DFT results

Compound	Space group	Case	Functional	Remark	Result
GeSc2SeTe3	Imm2, orthorhombic	+1.6% [010] uniaxial strain	DFT-PBE	-	V/N 28.6 A^3/atom
HfCrN2	P4/mmm, tetragonal	-	DFT-PBE	-	magnetization M 0.73 μ_B/atom
WTiCV	R3m, rhombohedral	-	PET-MAD-S 1.6 (machine-learned potential)	-	elastic constant C11 389.3 GPa; elastic constant C12 136.1 GPa; elastic constant C13 135.3 GPa; elastic constant C33 336.6 GPa; elastic constant C44 -5.54 GPa
Nb2RhGa	Pmmm, orthorhombic	-	DFT (LDA)	doubtful: it includes the strain energy of another functional's geometry	enthalpy of formation -0.40 eV per atom
VN (vanadium nitride)	P6_3/mmc, hexagonal	external pressure of 9 GPa	DFT-PBEsol	-	total density of states (TDOS) at EF 0.482 states/eV per atom; relative enthalpy (rocksalt structure taken as zero) -93.17 meV atom⁻¹
GeSi5	P3m1	+2.25% biaxial strain in the (0001) plane, other dimensions held	Tersoff (force field)	-	lowest q = 0 optical phonon frequency ν_opt (minus sign if imaginary) 114.2 1/cm
PbMnSe2	I4_1/amd, tetragonal	in the unit cell of CaMnSe2	DFT-PBE	-	⟨dNN⟩ 2.768 Å; average distance from the Pb site to its 6 nearest neighbors 3.022 Å
LaYAl2O6	R32	-3% uniaxial strain along [0001]	HSE06@PBE	-	calculated direct band gap 6.705 eV